DFT results

Q: What does r²SCAN give for Zr36Ni11PbN12 in Pmm2?
A: The magnetization M is 0.00 μB/atom.

Task: estimate the r²SCAN result for MoGeSi in Pnma.
Answer: magnetization M 0.00 μB/atom

Task: estimate the r²SCAN result for CaRhAs in Pnma.
Answer: magnetization M 0.00 μB/atom

Task: estimate the r²SCAN result for Hf$_3$Pt$_3$CuInSn$_2$ in Imm2.
Answer: magnetization M 0.00 μB/atom

Q: What does r²SCAN give for Hf$_2$ReIr in Fm$\bar{3}$m?
A: The magnetization M is 0.00 μB/atom.

Task: estimate the r²SCAN result for BiSb2O6 in C2/c.
Answer: magnetization M 0.00 μB/atom

Task: estimate the PBE0 result for BaCaSiO$_4$ in P2$_1$2$_1$2$_1$.
Answer: magnetization M 0.00 μB/atom

Q: What does r2SCAN+rVV10 give for Ba8CoFe3S16 in Pm (remark: the magnetic order is undecided)?
A: The magnetization M is 0.00 μB/atom.

Q: What does r2SCAN+U give for Ba$_4$Ni$_4$SiO$_3$(PO$_4$)(P$_2$O$_7$)$_3$ in P1 (remark: the magnetic order is undecided)?
A: The magnetization M is 0.11 μB/atom.

Task: estimate the r2SCAN+U result for PbCo$_7$F$_{16}$ in C2.
Answer: magnetization M 0.12 μB/atom

Q: What does r²SCAN give for defect pyrochlore CsTaTeO$_6$ in Imma?
A: The magnetization M is 0.00 μB/atom.

Task: estimate the r²SCAN result for Hf2TaGe2 in P4/mbm.
Answer: magnetization M 0.00 μB/atom

Q: What does r²SCAN give for Ti$_{13}$S$_{24}$ in P$\bar{1}$?
A: The magnetization M is 0.00 μB/atom.

Q: What does r²SCAN give for Mg$_3$Pt$_3$Au$_2$Be in P$\bar{6}$2m?
A: The magnetization M is 0.00 μB/atom.

Q: What does r2SCAN+rVV10 give for AgVMoS4 in Pmma?
A: The magnetization M is 0.00 μB/atom.

Q: What does r2SCANh give for MgHg$_3$Se$_4$ in P$\bar{4}$3m?
A: The magnetization M is 0.00 μB/atom.